Calculated properties

When a C atom (bonded to 3 H and C) of intact adsorbed EtOH on pristine GaAs (110) facet (at a coverage of 0.74/nm²) is calculated with HSE06 ΔSCF on r2SCAN+rVV10 geometries (remark: its lab check passed, but had no case like this), the core-level C 1s binding energy (from the vacuum level of the adsorbate-free surface, calibrated to one measured line) is 290.43 eV.
When an O atom (bonded to 2 Ga and 1 Zn; 3.61 Å from the defect) at interstitial H (charge -1; as a hydroxyl; nearest metals Ga at 2.2 Å, Ga at 2.5 Å, Ga at 2.7 Å, Zn at 2.8 Å and In at 3.0 Å) in amorphous InGaZnO4 (a-InGaZnO4) is calculated with r2SCAN (remark: such values missed their lab check; a learned potential made the glass; metals trap two of the electrons, and in HSE06 such forms are almost never as stable as charge +1; includes a lasting rearrangement of the glass; the sign means little, as η is near 1), the quadrupole coupling C_Q of ¹⁷O is 3.96 MHz and the field-gradient asymmetry η is 0.95.
We ran ωB97M-V//ωB97X-D3(BJ) on gas-phase RhCl(NH2) fragmentation yielding RhCl and NH2 (remark: not checked against measurements; a ground state's spin is unsure) and found that its bond dissociation energy at 0 K is 2.37 eV.
When MoCl5 adsorbed on a full inhibitor layer of acetic acid (bound by AcOH + OH* → C2H3O2* + H2O; 4.5 per nm²), less one molecule per cell, on hydroxylated ZrO2(-111) in the monoclinic phase, with 4.5 bridging OH/nm² (supercell area of 1.33 nm²) is calculated with transition-state theory on r2SCAN+rVV10 (remark: not checked against measurements; with estimated vibrations), the Arrhenius activation energy of molecular desorption (400 °C) is 0.86 eV, the log10 of the prefactor of molecular desorption in s⁻¹ (400 °C) is 17.8, the log10 of the rate constant of molecular desorption in s⁻¹ (250 °C) is 9.4, the log10 of the rate constant of molecular desorption in s⁻¹ (400 °C) is 11.3 and the log10 of the rate constant of molecular desorption in s⁻¹ (550 °C) is 12.5.
When NaCl-type GaN with Sc substituting 45.8% of the cations (σ = 0, single SQS configuration, Ga26Sc22N48) is calculated with LDA, the lattice constant a is 4.309 Å.
We ran r2SCAN+rVV10 on charge-compensated Ni-doped tetragonal HfO2 (P42/nmc) with Ni on 3.12% of cation sites and vacancies on 1.56% of O sites (σ = 0, single SQS configuration, Hf31NiO63) (remark: this method missed its lab check; the tetragonal cell is distorted, and is tetragonal only on average; the cell is held, and may deform if free; functionals disagree widely; the atoms moved further after the cell was relaxed, which leaves some stress) and found that its mean static permittivity (at fixed strain) is 60.9, its lowest principal static permittivity (at fixed strain) is 18.9, its middle principal static permittivity (at fixed strain) is 40.6 and its highest principal static permittivity (at fixed strain) is 123.1.
We ran r2SCAN+rVV10 on an orthorhombic (Pca2_1) Hf0.5Zr0.5O2(111) ferroelectric capacitor with Ru(0001) electrodes at zero bias (6 cation planes thick, ordered alloy, hcp Ru strained to fit the film, abrupt single-domain model, polarization counted from cubic fluorite, with 1 O removed for each outermost cation at its top interface, at the bottom electrode) (remark: this method missed its lab check; includes any change in the interface's bonding) and found that its change in the electron barrier on polarization switching (pointing away from the electrode minus toward it) is -0.26 eV, its change in the electron barrier on polarization switching (pointing away from the electrode minus toward it, scaled to a thick film) is -0.25 eV and its effective screening length is -0.035 Å.
When an extra In atom in H-free amorphous silicon oxycarbide with 9% C (charge state 0, ground-state site in each structural model, averaged over models) is calculated with r2SCAN (remark: the glass is a bond-switching model; charge or spin leaves the guest in some cells), the Bader charge of In is 0.72 e and the net spin moment is 1 μB.
We ran r2SCAN on an O atom (bonded to 2 In and 2 Ga; 3.81 Å from the defect) at an O vacancy (charge +2; the missing O was bonded to 4 In; nearest metals In at 2.0 Å, In at 2.2 Å, In at 2.5 Å, Ga at 3.2 Å and In at 3.5 Å) in amorphous In-Ga oxide (In:Ga = 1:2) (remark: such values missed their lab check; a learned potential made the glass; includes a lasting rearrangement of the glass) and found that its quadrupole coupling C_Q of ¹⁷O is 3.37 MHz and its field-gradient asymmetry η is 0.20.
When the P63mc phase of GaN incorporating 2.7×10²¹ Si atoms per cm³ in place of 6.25% of its Ga atoms (periodic dopants in the neutral charge state, lattice vectors of the r2SCAN-relaxed undoped host, spin-orbit effects omitted) is calculated with HSE06 on r2SCAN geometries (remark: not checked against measurements), the dopant scattering potential for electrons (rms matrix element times cell volume, between states 0.61 Å⁻¹ apart and 1.21 eV from the band edge) is 42 eV Å³.
We ran PBEsol on La7Ir3 [P63mc] (r2SCAN structure) and found that its ballistic conductance per area (across the (0001) plane) is 0.316 ×10¹⁵ S/m², its ballistic conductance per area (across the (10-10) plane) is 0.232 ×10¹⁵ S/m², its ballistic conductance per area (across the (11-20) plane) is 0.233 ×10¹⁵ S/m² and its ballistic conductance per area (across the (10-11) plane) is 0.299 ×10¹⁵ S/m².
We ran rev-vdW-DF2 on MoOCl3* → MoCl3* + O* on the Mo/N-terminated β-Mo2N(001) surface (remark: it probably has a faster way to split) and found that its Mo-O distance in the transition state (breaking bond) is 3.64 Å, its magnitude of the transition state's imaginary frequency (rigid slab) is 106 cm-1, its net Bader charge on the adsorbate in the transition state is -1.73 e and its zero-point correction to the forward barrier is -0.04 eV.
We ran LAK + Landauer transport on Co substituting for Si at the asymmetric 61.9° grain boundary (1 -5 5)/(-7 -1 1) (Σ17) in fluorite CoSi2 (antisite coverage 3.96 atoms/nm², most stable arrangement identified) (remark: the same calculation in r2SCAN missed its lab check on pure metals' clean boundaries; includes any change in the boundary's own structure; may depend on the cell's size; without spin, though a magnetic state lies lower; may not be converged) and found that its specific resistance added to the clean boundary's is 0.45 fΩ m².
When the reaction RuCl4(g) + 4 SiH(CH3)3(g) → Ru(s) + 4 SiCl(CH3)3(g) + 2 H2(g) is calculated with ωB97M(2) with measured sublimation enthalpies (remark: the same calculation in ωB97M-V missed its lab check), the reaction enthalpy at 298 K is -6.77 eV.
When Cl substituting for Si at the coincidence interface of tetragonal MoSi2(110) with Si-terminated 3C-SiC(111) (most stable site, one solute atom per 0.71 nm², matched at 4:9 surface cells, rotated by 0.1°, SiC strained by -2% and -2.3%) is calculated with r2SCAN (remark: an idealized interface, with no sites tried inside the SiC), the shortest Cl-Si distance from the solute is 2.20 Å, the shortest Cl-Mo distance from the solute is 2.63 Å, the Bader charge of the Cl solute is -0.80 e, the Hirshfeld magnetic moment of the Cl solute is 0.00 μB and the Voronoi volume of the Cl solute is 16.2 Å³.
We ran B2GP-PLYP-D3(BJ)//ωB97X-D3(BJ) on the gas-phase dissociative electron attachment e⁻ + AuMe → Au⁻ + CH3 (remark: not checked against measurements) and found that its thermochemical threshold energy at 0 K is 0.49 eV.
We ran DD-PBE0 on HSE06 geometries on the Sn_Hf defect in monoclinic HfO2 (charge -1, spin 1/2, about C1 symmetry, nucleus: O with 2 Hf at 2.02 to 2.10 Å and 1 Sn at 2.09 Å, 2.09 Å from the atom with the most spin) (remark: this charge is never the stable one) and found that its isotropic ¹⁷O hyperfine coupling a is -76.6 MHz, its axial ¹⁷O hyperfine coupling b (A∥ = a + 2b) is -10.1 MHz, its quadrupole coupling eQVzz/h of ¹⁷O is -2.67 MHz and its net spin on the atom (in its Voronoi cell) is 0.068 electrons.
When [Co(C2H6O7P2)(H2O)4] in water (octahedral, quartet, ligand bound by 2 phosphoryl O, protonated at alcohol O and phosphoryl O ×2; ligand, in any protonation state: 1-hydroxyethane-1,1-diphosphonate) is calculated with ωB97M-V/SMD//B3LYP-D4 with no outer waters, the lowest Wiberg bond order from Co to the ligand's phosphoryl O is 0.17, the highest Wiberg bond order from Co to the ligand's phosphoryl O is 0.18, the lowest Wiberg bond order from Co to water is 0.15 and the highest Wiberg bond order from Co to water is 0.16.
We ran B2GP-PLYP-D3(BJ)//ωB97X-D3(BJ) on the dipolar dissociation (DD) channel e⁻ + InCl3(OH2) → Cl⁻ + [InCl2(OH2)]⁺ + e⁻ (gas phase) (remark: not checked against measurements) and found that its thermochemical threshold energy at 0 K is 7.55 eV.
We ran RPBE//rev-vdW-DF2 on the reaction cyclo[CH(SiI3)CHCHCHCH]* → (Cp)* + SiI3* on Si-terminated PtSi(011) (axes b < a < c) (remark: not checked against measurements; a pose with a barely broken bond is lower) and found that its reaction energy (each species adsorbed separately) is -0.20 eV.
We ran transition-state theory on HSE06-D3(BJ)//r2SCAN+rVV10 on the reaction N-Si(SiCl3)Cl2* + NH3 → N-Si(SiCl3)Cl(NH2)* + HCl (co-reactant's ligand exchange; following N-H* + Si2Cl6 → N-Si(SiCl3)Cl2* + HCl; the grafted Si is bonded to one NH of the surface; SiCl3 = trichlorosilyl) on beta-Si3N4 (0001) surface, 6.0 NH2/nm² + 6.0 NH/nm² (surface supercell of 1.50 nm²) (remark: r2SCAN+rVV10 missed its lab check on barriers; the products lie above the transition state; the saddle may be that of another motion) and found that its log10 of the rate of crossing the barrier in s⁻¹ (from the gas at 1 Torr, per free site, 100 °C) is 0.0, its log10 of the rate of crossing the barrier in s⁻¹ (from the gas at 1 Torr, per free site, 200 °C) is 0.6, its log10 of the rate of crossing the barrier in s⁻¹ (from the gas at 1 Torr, per free site, 300 °C) is 1.0, its log10 of the rate of crossing the barrier in s⁻¹ (from the gas at 1 Torr, per free site, 400 °C) is 1.3, its log10 of the rate constant of crossing the barrier in s⁻¹ (from the adsorbed state, 100 °C) is 5.8 and its log10 of the rate constant of crossing the barrier in s⁻¹ (from the adsorbed state, 200 °C) is 7.6.
We ran r2SCAN + a Boltzmann size-effect model on Au2InGa2 [P63/mmc] ((0001) surface orientation, [11-20] transport direction, no grain boundaries, purely diffuse surface scattering) (remark: not checked against measurements; its bulk resistivity comes from a calculation that missed its lab check) and found that its thin-film resistivity at 295 K (5 nm thick) is 18.3 μΩ cm, its thin-film resistivity at 295 K (10 nm thick) is 13.9 μΩ cm and its thin-film resistivity at 295 K (20 nm thick) is 11.6 μΩ cm.
We ran RPBE + Boltzmann transport on LiPtGa2 [Fm-3m] (remark: the same calculation in r2SCAN missed its lab check) and found that its electron mean free path at 295 K, as ρλ over the phonon-limited resistivity is 10.3 nm and its current-weighted electron mean free path at 295 K is 10.8 nm.
We ran HSE06 on In adatom on freestanding monolayer 1T-SnS2 (remark: depends on the cell's size; not checked against measurements) and found that its binding energy of the free neutral atom to the sheet (positive if bound) is 1.95 eV.